Formula	Space group	Case	Theory	Remark	Adsorption energy per N atom relative to ½ N2 (negative = bound, no ZPE) [eV]
Os	P63/mmc	free-standing 1.08 nm thick (0001) film, 5 atomic layers, with 7.7 N atoms/nm² adsorbed in an ordered layer on the top face	r²SCAN	not checked against measurements	-0.76